manganese mercury telluride (MnHgTe2) (R-3m, rhombohedral); HSE06; net magnetic moment μ 0.83 μB per atom
LiH2OCl (Pmma, orthorhombic), phosphorus dopant on an oxygen site (PO), 1 in every 8 substituted; PBEsol+D3(BJ); net magnetic moment of the simulation cell (spin only) 1 Bohr magnetons; largest on-site spin moment 0.702 Bohr magnetons
Y2SnTe4 (P-1), Bi substituting for Sn, 1 in 5; r2SCAN; lattice parameter a 4.391 angstrom; cell parameter along the b axis 7.631 angstrom; c lattice constant 8.569 angstrom; average of the 6 shortest interatomic distances from the doping site 3.195 angstrom; atomic volume change ΔΩ/Ω0 -0.519 %
calcium lanthanum silver selenide (CaLaAgSe3) (P21/m, monoclinic); LDA; reciprocal of the direction-averaged inverse hole effective mass 0.858 m0
Fe8Sn (I4/mmm), (101) surface, 12.9 Å film; PBEsol; avg. NN distance rNN 2.383 angstrom; z_max − z_min of the slab's atomic positions 12.67 angstrom; separation of the closest pair of atoms 2.291 angstrom
scandium sulfide (Sc4S) (R-3m, rhombohedral), phosphorus dopant on a sulfur site (PS), 1 in every 7 substituted; HSE06; N(E) within ~0.4 eV of EF 0.958 states/eV per atom
Zn2SiO4 (R-3, rhombohedral); AM05+U; effective mass of electrons 0.39 m0
Pt-Pd compound Pt2Pd3 (I4/mmm, tetragonal), neutral missing palladium atom (VPd) (next to 4 Pd and 8 Pt), supercell size: 25 atoms; HISS; N(E) within ~0.4 eV of EF 1.005 states/eV per atom
Ti-Mo-Ni compound Ti3MoNi2 (P4/mmm, tetragonal), neutral missing titanium atom (VTi) (next to 4 Mo, 4 Ni and 6 Ti), relative to the pure elements, supercell of 24 atoms; LDA (remark: doubtful: it includes the strain energy of another functional's geometry); E_f 3.40 eV
Ge5Si (P21/m, monoclinic); r2SCAN; cell volume per atom 22.3 Å³/atom
Mn-Ga compound Mn3Ga (P63/mmc, hexagonal), (10-10)-oriented surface, d_slab = 13.2 Å; MACE-MPA-0 (machine-learned potential) (remark: not the ground state); surface energy σ 1.79 J/m2
copper mercury indium telluride (CuHgInTe3) (Cm, monoclinic), (010)-oriented surface, d_slab = 8.9 Å; PBEsol; EA 4.02 eV
scandium gallium nitride (Sc4GaN3) (P63/mmc, hexagonal), tungsten dopant on a scandium site (WSc) (3-fold site), with 12.5% tungsten; MN15-L; N(E) within ~0.4 eV of EF 0.268 states/eV per atom
Y6AsSb5 (C2/m, monoclinic), (010)-oriented surface, d_slab = 19.3 Å; HISS; work function φ 4.25 eV
PbZrF6, (110) film, about 9 Å thick; r2SCAN; computed smallest direct gap 5.823 eV
tin bismuth arsenide (Sn4BiAs2) (C2/m, monoclinic); PBEsol; N(E) within ~0.4 eV of EF 0.406 states/eV per atom
Hf2Si, (100) film, about 10 Å thick; r2SCAN; work function φ 2.91 eV
LiUN2 (I41/amd); r2SCAN; largest on-site spin moment 1.075 Bohr magnetons
MgNi4P2 (R-3m), (11-20) surface, 9.4 Å film; r2SCAN; work function φ 4.70 eV
Rh-Zn-Al compound RhZn2Al6 (P31m, trigonal), neutral missing aluminum atom (VAl) (13-fold site), supercell size: 27 atoms; r2SCAN+D3(BJ); N(E) within ~0.4 eV of EF 0.331 states/eV per atom
MoO2Cl2 (Pmc21, orthorhombic), 2D form, 1 monolayer; LAK; EA 5.92 eV
La-Pt-Au compound La8PtAu2 (C2/m, monoclinic), (110)-oriented surface, d_slab = 10.0 Å; r2SCAN+D3(BJ); N(E) within ~0.2 eV of EF 1.302 states/eV per atom
V2MoMn (F-43m), (110) surface, 8.3 Å film; WC; work function φ 4.39 eV
La3ScO6 (R3); MACE-MPA-0 (machine-learned potential); polycrystalline shear wave velocity 2.813 km/s; Debye temperature from elastic constants 372.1 K